First-principles data

compound  symmetry  method  second-order elastic constant C44 [GPa]
TiSiC2  P63mc  PET-OMAD-S (machine-learned potential)  52.64
ScTiAl2O6  P-3m1  PET-OMat-S (machine-learned potential)  122.6